{"compound": "La2Rh2Ga(11-1)", "space_group": "#15", "method": "PET-MAD, on structures that it relaxed and DFT didn't", "remark": "on (11−1), nearest to La and Rh", "barrier to splitting adsorbed N2 by a learned potential, which relaxed the structures [eV]": 1.15, "transition-state energy for splitting N2 by a learned potential, which relaxed the structures [eV]": -0.31}
{"compound": "LaRhSi", "space_group": "#129", "method": "r²SCAN", "net magnetic moment [μB per atom]": 0.00}
{"compound": "Ca2IrB", "space_group": "#164", "method": "r²SCAN", "density [g/cm³]": 5.74, "energy above competing phases [meV/atom]": -4, "cohesive energy [eV/atom]": 4.87, "states at Fermi level [per eV per atom]": 0.45}
{"compound": "RbTlO2", "space_group": "#194", "method": "r²SCAN+rVV10", "volume [Å³ per atom]": 16.5}